Calculated properties

PET-OMat-S (machine-learned potential) run on CuPd14Mn [P4/mmm, #123], neutral palladium vacancy defect (site 2 of 5), 32-atom cell, from the pure elements finished: formation energy = 1.06 eV
r2SCAN meta-GGA run on ordered GaTe0.5Se0.5, neutral tellurium vacancy defect in a sheet, 32-atom cell, from the pure elements finished: formation energy = 2.51 eV
DFT (PBEsol) run on ordered In0.125Ga0.875As0.375Sb0.625 [Pm, #6], neutral gallium vacancy defect (site 4 of 7), 32-atom cell, from the pure elements finished: formation energy = 1.67 eV
r2SCAN meta-GGA run on Hf3SrN4 [P63/mmc, #194], neutral interstitial strontium, 48-atom cell, from the pure elements finished: formation energy = 9.99 eV
r2SCAN meta-GGA run on Pt5LaSb [P-1, #2], neutral platinum vacancy defect (11-fold site), 42-atom cell, from the pure elements finished: formation energy = 1.67 eV
r2SCAN meta-GGA run on dittmarite-type KH2CoPO5, neutral hydrogen vacancy defect, 40-atom cell, from the pure elements (remark: doubtful) finished: formation energy = 1.65 eV
DFT (PBEsol) run on Al4Ga3Ba2Ge [P-4m2, #115], neutral interstitial gallium, 40-atom cell, from the pure elements finished: formation energy = 2.31 eV
r²SCAN+SOC run on AgPd2W [P4/mmm, #123], neutral palladium vacancy defect, 32-atom cell, from the pure elements (remark: doubtful: it includes the strain energy of another functional's geometry) finished: formation energy = 2.15 eV